When indium at the tantalum position (In_Ta) in WTaS2Se2 (No. 187) (substitution level 1/4) is calculated with LDA (remark: doubtful: it includes the strain energy of another functional's geometry), the substitution energy is 4.2 eV.
We ran PBEsol on ordered HgSe0.5Te0.5 (No. 160) and found that its lattice parameter along the a axis is 4.476 Å and its c lattice constant is 21.98 Å.